r²SCAN+rVV10//rev-vdW-DF2 predicts that COOH adsorbed on Ru(0001) precovered with 1.3 chd per nm² (1.59 nm² cell, chd: 1,3-cyclohexadiene) (remark: the same calculation in rev-vdW-DF2 missed its lab check on clean surfaces; the search may have missed a lower arrangement of the layer; the clean surface's cell may differ in width) has a change in adsorption energy from the clean surface (positive if weaker) of -0.02 eV.